Q: What does hybrid DFT (HSE06) give for the Ta–H complex (Ta_Hf–Hᵢ) in ordered Hf₀.₅Zr₀.₅O₂ [Pc, no. 7] (polar orthorhombic phase, Hf and Zr in alternate (001) planes, charge +1, spin 1/2, about C1 symmetry, nucleus: Zr with 7 O at 2.04 to 2.25 Å, 3.46 Å from the atom with the most spin) (remark: not checked against measurements; this charge is never the stable one; the sign means little, as η is near 1)?
A: The ⁹¹Zr quadrupole coupling constant CQ is -18.5 MHz and the electric field gradient asymmetry parameter is 0.99.

Q: What does optB88-vdW//rev-vdW-DF2 give for SiHI2 adsorbed on Ni-terminated δ-Ni2Si(100) (axes b < a < c) precovered with 5.7 I per nm² (1.05 nm² cell) (remark: the same calculation in rev-vdW-DF2 missed its lab check on clean surfaces; an adsorbed state may be short-lived)?
A: The shift in adsorption energy vs. the clean surface (positive if weaker) is 1.24 eV.

Task: estimate the DFT (r2SCAN) result for a Ga atom (neighbours O at 1.85, 1.89 and 1.94 Å; H at 1.56 Å; nearest metal In at 3.02 Å; 1.56 Å from the defect) at an O vacancy holding one H (charge +1; as H on metal; the missing O was bonded to 3 Ga; nearest metals Ga at 1.6 Å, Ga at 2.8 Å, Ga at 2.9 Å, In at 3.1 Å and Ga at 3.5 Å) in amorphous In-Ga mixed oxide with a molar In-to-Ga ratio of 1:2 (remark: not checked against measurements; a learned potential made the glass; without the cell's charged background, about 0.2 eV higher per unit of positive charge; with the core hole its sign may differ).
Answer: initial-state Ga 1s core-level binding energy shift relative to the Ga average in the defect-free film 0.03 eV and change in the atom's initial-state Ga 1s binding energy on introducing the defect -0.05 eV

Task: estimate the r²SCAN+rVV10 with HSE06 band edges result for Bi on Ga's site in zinc-blende GaSb [F-43m] (remark: an unsure finite-size correction; unreliable, as a larger cell changes the relaxation energy greatly).
Answer: reorganisation energy λ for hole capture by a centre of charge 0 0.42 eV

Task: estimate the binary-encounter-Bethe (BEB) theory on G0W0 levels//ωB97X-D3(BJ) result for gaseous Ge(iPr)Cl3 (name: trichloro(isopropyl)germane) (remark: not checked against measurements).
Answer: k_ion (Maxwellian electrons, kBT = 2 eV) 3.4e-16 m³/s, k_ion (Maxwellian electrons, kBT = 3 eV) 3.5e-15 m³/s, k_ion (Maxwellian electrons, kBT = 5 eV) 2.6e-14 m³/s and k_ion (Maxwellian electrons, kBT = 10 eV) 1.5e-13 m³/s

Q: What does PBEsol (partly with r²SCAN force constants) + T-matrix and Boltzmann transport give for substitutional Sb on the Zn site (SbZn) in sphalerite zinc selenide (charge +1, no free-carrier scattering, 1e20 defects/cm³) (remark: the same calculation in r2SCAN missed its lab check on dopants that give free carriers; from a small supercell, whose images affect the defect strongly)?
A: The mean phonon-defect scattering rate at 0.5 THz (mass perturbation only) is 0.016 ns⁻¹, the mean phonon-defect scattering rate at 1 THz (mass perturbation only) is 0.51 ns⁻¹, the mean phonon-defect scattering rate at 1.5 THz (mass perturbation only) is 13 ns⁻¹, the mean phonon-defect scattering rate at 2 THz (mass perturbation only) is 16 ns⁻¹ and the mean phonon-defect scattering rate at 3 THz (mass perturbation only) is 5.6 ns⁻¹.

Q: What does RPBE on r²SCAN geometries give for an extra Hf atom in amorphous Ru46W28N26 (relaxed from the largest voids, mean over sites) (remark: the same calculation in r2SCAN missed its lab check; a learned potential made the glass; single hops understate the barrier to diffusion)?
A: The minimum migration energy for one hop is 1.60 eV and the saddle-point energy of the lowest-barrier hop relative to bulk Hf is 0.02 eV.

Task: estimate the TASK on r²SCAN geometries result for mercury-doped InP (F-43m) with a dopant concentration of 3.1×10²⁰ atoms/cm³ (1.56% of the indium replaced) (periodic array of neutral dopants, at the undoped r2SCAN+rVV10 lattice, no spin-orbit coupling) (remark: not checked against measurements).
Answer: Fermi energy below the valence band edge for jellium doping of the pure host to the same hole density 0.116 eV

Task: estimate the PBEsol on r²SCAN geometries result for Sn diffusion via vacancies in cubic ScAl [Pm3̄m, no. 221] (on Al's site, paired with a vacancy of Al, rich limits set by the pure elements or spontaneous vacancies, ignoring other compounds) (remark: the same calculation in r2SCAN missed its lab check; the whole cell distorts, so it may depend on the cell's size; an upper bound; diffusion in real samples may be far faster).
Answer: activation energy of diffusion with equilibrium vacancies, Sc-rich 2.96 eV and activation energy of diffusion with equilibrium vacancies, Al-rich 3.89 eV

Q: What does DFT (r2SCAN) give for dissolved Mg in cubic Ni₃Si (trinickel silicide) [Pm3̄m, no. 221] (rich limits set by the pure elements or spontaneous vacancies, ignoring other compounds) (remark: not checked against measurements)?
A: The Ni-rich equilibrium activation enthalpy of interstitial diffusion, with its most stable site as the zero of energy is 6.05 eV and the Si-rich equilibrium activation enthalpy of interstitial diffusion, with its most stable site as the zero of energy is 5.66 eV.

Task: estimate the DFT (r2SCAN) result for a Ga atom (bonded to 5 O; 2.10 Å from the defect) at an O vacancy (charge +2; the missing O was bonded to 4 Ga; nearest metals Ga at 2.1 Å, Ga at 2.1 Å, Ga at 2.3 Å, Ga at 2.4 Å and Ga at 3.1 Å) in a-Ga₂O₃ (remark: not checked against measurements; a learned potential made the glass; without the cell's charged background, about 0.2 eV higher per unit of positive charge; with the core hole its sign may differ).
Answer: initial-state Ga 1s core-level binding energy shift relative to the Ga average in the defect-free film 0.71 eV and change in the atom's initial-state Ga 1s binding energy on introducing the defect 0.29 eV

Task: estimate the r²SCAN on HSE06 geometries result for the S–Zr complex (SN–ZrAl) in 2H-aluminum nitride (charge -1, spin 1/2, about C1 symmetry, nucleus: Al with 4 N at 1.86 to 1.96 Å, 2.68 Å from the atom with the most spin) (remark: the ground state is unsure; the isotropic part lacks core polarization).
Answer: ²⁷Al isotropic hyperfine coupling constant -3.98 MHz and ²⁷Al anisotropic hyperfine constant b (A∥ = a + 2b) 2.69 MHz